With DFT (PBEsol), we obtain for the band of the Si-O stretch of OH bonded to Si (mixed with the bend of OH bonded to Si; motion of the slab's own bonds; the lower in wavenumber of 2 such; 3 modes per cell) at the reacting site before the step Sn-O-H* + HfCl4 → Sn-O-HfCl3* + HCl (earlier: SnCl4 binds at O-H and loses Cl as HCl, then H2O replaces the grafted group's Cl with OH, releasing HCl (three times)) on α-cristobalite SiO2(101) with 4.9 single silanols per nm² (1.6 nm² cell) an average length of the stretching bonds of 1.634 Å.